Computed values

| Formula | Symmetry | System | Theory | Remark | Hole capture cross section by direct multiphonon emission at 300 K for the defect in charge state -1 [cm²] |
|---|---|---|---|---|---|
| monoclinic hafnium dioxide | P21/c, no. 14 | Ca_Hf defect, N↑ − N↓ equivalent to 0 μB at q = 0 and 1 μB at q = -1, higher-lying local minimum at q = -1 | DD-r2SCAN + one-dimensional multiphonon theory with HSE06 coupling | one charge is never the lowest (negative U); one vibration describes it poorly; the host also self-traps holes; from an extrapolated curve; other routes probably dominate; such values missed their lab check badly, and real capture can be far faster | 3.3e-23 |